{"formula": "Mo(110) with 8.0 O per nm² on its terrace", "case": "etch step *MoO + *O → MoO2(g) (the Mo is an adatom, and takes O from the terrace), 1.12 nm² cell", "xc": "rev-vdW-DF2//r²SCAN+rVV10", "remark": "not checked against measurements; the open-shell product is less sure", "desorption energy of the gaseous reaction product [eV]": 4.55, "negative of the adsorption energy of the gaseous product in its most stable adsorbed form found [eV]": 5.13}
{"formula": "hydroxylated monoclinic ZrO2(-111), with 4.5 bridging OH per nm²", "case": "reaction O-H* + Ru(EtCp)2 → O-Ru(EtCp)* + EtCpH (Ru(EtCp)2 = bis(ethylcyclopentadienyl)ruthenium) at a full inhibitor layer of butanal (bound by butanal + H* → C4H9O*; 3.0 per nm²), less one molecule per cell,, 1.33 nm² cell, gas at 10 Pa", "xc": "transition-state theory on HSE06-D3(BJ)//r²SCAN+rVV10", "remark": "not checked against measurements; an unconfirmed saddle; the separated products may be too high; with estimated vibrations", "log₁₀ of the net reaction rate per surface site (s⁻¹) at 150 °C, side reactions ignored": -19.7, "log₁₀ of the net reaction rate per surface site (s⁻¹) at 250 °C, side reactions ignored": -15.9, "log₁₀ of the net reaction rate per surface site (s⁻¹) at 350 °C, side reactions ignored": -13.6}
{"formula": "amorphous InGaZnO₄ generated with a cooling rate of 270 K/ps", "case": "Zn atom (with a share of the trapped electrons; neighbours O at 2.06, 2.10 and 2.24 Å; nearest metal Zn at 2.57 Å; 1.67 Å from the defect) at an O vacancy (charge 0; the missing O was bonded to 1 In and 2 Zn; nearest metals Zn at 1.7 Å, Zn at 1.7 Å, In at 2.5 Å, Ga at 3.6 Å and Zn at 3.6 Å)", "xc": "LAK ΔSCF on r²SCAN geometries", "remark": "not checked against measurements; a learned potential made the glass", "core-electron binding energy shift ΔCEBE of Zn 2p from the Zn mean in the defect-free film [eV]": 0.00}
{"formula": "gas-phase AlCl₂⁺ production via e⁻ + AlCl₂(NH₃) → AlCl₂⁺ + NH₃ + 2e⁻", "xc": "PBE0-D3(BJ)//ωB97X-D3(BJ)", "remark": "not checked against measurements", "thermochemical threshold Eth(0 K) [eV]": 9.13}
{"formula": "gas-phase ligand exchange between IrF₆ and SiCl₄ to form IrClF₅ and SiCl₃F", "xc": "r²SCAN-D4//ωB97X-D3(BJ)", "remark": "not checked against measurements; strong spin-orbit coupling is left out", "transition-state enthalpy at 298 K (relative to the separated reactants, quartet path, step 2 of 2) [kJ/mol]": 131.3}
{"formula": "the gas-phase reaction TaF5(NH2Me) → TaF5 + MeNH2", "xc": "CCSD(T)//PBE0-D3(BJ)", "remark": "not checked against measurements", "bond strength as the dissociation enthalpy at T = 298 K [kJ mol⁻¹]": 147.1}
{"formula": "MoN", "sg": "Pnma", "case": "W diffusing by the vacancy mechanism, substituting for Mo, with an Mo vacancy partner, cell setting b < c < a", "xc": "optB86b-vdW on r²SCAN geometries", "remark": "not checked against measurements; the perfect host can distort, which makes this less sure; activation energies built on it missed their lab check", "Em along [100] [eV]": 2.98, "upper bound on the 3D migration barrier [eV]": 3.17, "peak energy of the highest impurity–vacancy exchange step, measured from the most strongly bound impurity–vacancy pair [eV]": 2.58}
{"formula": "Si₀.₅Ge₀.₅(100)-(2×1) with the dangling bond of each dimer atom saturated by one H", "case": "PCl3 adsorbed, 1.22 nm² supercell", "xc": "r²SCAN+rVV10", "remark": "not checked against measurements; one random arrangement of the alloy", "molecular adsorption energy, E(surface + molecule) − E(surface) − E(molecule) [eV]": -0.33}
{"formula": "2H-MoS₂", "sg": "P6₃/mmc", "case": "Cuᵢ defect", "xc": "HSE06", "dNN(Cu–S) at q = +1 [Å]": 2.15, "dNN(Cu–S) at q = 0 [Å]": 2.15}
{"formula": "N₄Si₃", "case": "Si primary knock-on atom (PKA), β-Si₃N₄ lattice, 182 atoms, T = 0 K, primary knock-on atom with 4 bonds to N, launched about 3° off [10-10] at 51° to the vector to a bonded neighbour, aimed to miss the Si atom 2.8 Å ahead by 1.1 Å", "xc": "r²SCAN molecular dynamics", "maximum kinetic energy of any atom other than the PKA at a recoil energy of 32.6 eV [eV]": 4.8, "maximum kinetic energy of any atom other than the PKA at a recoil energy of 35.7 eV [eV]": 5.4}
{"formula": "the aqueous equilibrium [TiO(OH)4]²⁻ + C3H4O4 ⇌ [TiO(C3H2O4)(OH)2]²⁻ + 2 H2O", "case": "ligand, in any protonation state: malonate", "xc": "r²SCAN-D4/SMD//B3LYP-D4 with 12 explicit outer waters", "remark": "not checked against measurements, and ωB97M-V/SMD's mean absolute error on binding constants is 1.8 log units", "decadic logarithm of Keq at 25 °C": 13.7}
{"formula": "wurtzite-phase AlN (0001) layer between two grounded Re (0001) contacts", "case": "8 cation planes thick, hcp Re strained to fit the film, abrupt single-domain model", "xc": "RPBE on r²SCAN+rVV10 geometries", "remark": "the same calculation in r2SCAN+rVV10 missed its lab check; includes any change in the interface's bonding", "change in electron Schottky barrier height on polarization reversal (P away from minus toward the electrode) [eV]": -0.27}